Computed values

reaction NiCp(NO)* → Ni(Cp)* + NO* on Si-terminated NiSi2(111) precovered with 7.8 Cl per nm², cell cross-section 1.15 nm^2; RPBE//rev-vdW-DF2 (remark: the surface itself rearranges; the layer rearranges into a higher form than its reference, and a lower one may exist; any barrier to entering the layer is left out; only an estimate, as no saddle converged); energy of the transition state relative to the gas-phase reactant 3.00 eV
reaction Mo(C6H6)2* → Mo(cyclo[CCHCHCHCHCH])(C6H6)* + H* on Si-terminated tetragonal MoSi2(112) precovered with 4.8 I per nm², cell cross-section 1.65 nm^2; RPBE//rev-vdW-DF2 (remark: the surface itself rearranges; the layer rearranges into a higher form than its reference, and a lower one may exist; any barrier to entering the layer is left out; only an estimate, as no saddle converged); energy of the transition state relative to the gas-phase reactant 2.81 eV
the reaction SiH2Cl2* → SiH2Cl* + Cl* on Si-terminated CoSi2(111) precovered with 9.0 Cl per nm², 1.12 nm² cell; optB88-vdW//rev-vdW-DF2 (remark: the same calculation in rev-vdW-DF2 missed its lab check on clean surfaces' barriers; the barrier may be too high, as the path starts above the reactants' lowest state; may include a further rebuilding of the surface); energy of the transition state relative to the gas-phase reactant 3.25 eV
reaction SiH2I2* → SiH2I* + I* on Ru/Si-terminated CsCl-type RuSi(110) precovered with 12.3 O per nm², cell cross-section 0.97 nm^2; RPBE//rev-vdW-DF2 (remark: the layer has a lower arrangement that the search missed; the surface itself rearranges; counts from the reactant's rearranged layer; the search may have missed a lower arrangement of the layer; may include a further rebuilding of the surface); energy of the transition state relative to the gas-phase reactant 2.38 eV
the reaction N2H4* → 2 NH2* on Ru(0001) precovered with 2.0 tmm per nm², 1.02 nm² cell, tmm: trimethylenemethane; rev-vdW-DF2 (remark: this method missed its lab check on clean surfaces' barriers; any barrier to entering the layer is left out); energy of the transition state relative to the gas-phase reactant -1.04 eV
the reaction Ni(tmeda)Cl2* → NiCl2* + tmeda* on Al/Ni-terminated NiAl(110) precovered with 21.9 Ni per nm², 1.64 nm² cell, tmeda: tetramethylethylenediamine; r2SCAN+rVV10//rev-vdW-DF2 (remark: the same calculation in rev-vdW-DF2 missed its lab check on clean surfaces' barriers; may include the slab's own magnetism; the path may rise further; only an estimate, as no saddle converged; may be bound too weakly, as this method favours another spin; the top lies below the separated reactants or products); energy of the transition state relative to the gas-phase reactant -2.45 eV
dissociation of adsorbed H2O into adsorbed OH and H on CO-precovered Mo(321) (9.0 CO per nm²), cell cross-section 1.11 nm^2; rev-vdW-DF2 (remark: this method missed its lab check on clean surfaces' barriers; the layer has a lower arrangement that the search missed; the layer rearranges into a higher form than its reference, and a lower one may exist; the search may have missed a lower arrangement of the layer; any barrier to entering the layer is left out); energy of the transition state relative to the gas-phase reactant -0.14 eV
the reaction SiHCl3* → SiHCl2* + Cl* on Si-terminated TaSi2(10-12) precovered with 15.7 F per nm², 1.53 nm² cell; rev-vdW-DF2 (remark: this method missed its lab check on clean surfaces' barriers; the layer has a lower arrangement that the search missed; the surface itself rearranges; counts from the reactant's rearranged layer; the top may be too high, as its layer is in a higher form than the reactant's; the search may have missed a lower arrangement of the layer; may include a further rebuilding of the surface; further bonds break past the saddle); energy of the transition state relative to the gas-phase reactant 2.34 eV
the reaction HBr* → Br* + H* on Si-terminated tetragonal WSi2(112) precovered with 6.4 Br per nm², 1.24 nm² cell; r2SCAN+rVV10//rev-vdW-DF2 (remark: the same calculation in rev-vdW-DF2 missed its lab check on clean surfaces' barriers; the layer has a lower arrangement that the search missed; the surface itself rearranges); energy of the transition state relative to the gas-phase reactant 0.27 eV; energy of the transition state less that on the clean surface, both relative to the gas 0.57 eV
CH3CH(CH3)OH(ads) → CH3CH(CH2)OH(ads) + H(ads) on MeCp-covered Rh(111) (1.9 MeCp/nm²), cell cross-section 1.57 nm^2; optB88-vdW//rev-vdW-DF2 (remark: the same calculation in rev-vdW-DF2 missed its lab check on clean surfaces' barriers; any barrier to entering the layer is left out); energy of the transition state relative to the gas-phase reactant 0.00 eV
the reaction Al(CH3)2Cl* → Al(CH3)Cl* + CH3* on Al-terminated γ-TiAl(110) precovered with 7.3 Br per nm², 1.37 nm² cell; rev-vdW-DF2 (remark: this method missed its lab check on clean surfaces' barriers; the layer has a lower arrangement that the search missed; the barrier may be too high, as the path starts above the reactants' lowest state; the surface itself rearranges; may include a further rebuilding of the surface; any barrier to entering the layer is left out); energy of the transition state relative to the gas-phase reactant -0.34 eV
dissociation of adsorbed (CH3)3CNH2 to adsorbed CH3C(CH2)(CH3)NH2 and H on Ir(111) with 3.1 preadsorbed acetylacetonate ligands per nm², 1.61 nm² cell, acac: acetylacetonate; RPBE//rev-vdW-DF2 (remark: the layer has a lower arrangement that the search missed; the layer rearranges into a higher form than its reference, and a lower one may exist; the search may have missed a lower arrangement of the layer; any barrier to entering the layer is left out); energy of the transition state relative to the gas-phase reactant 2.88 eV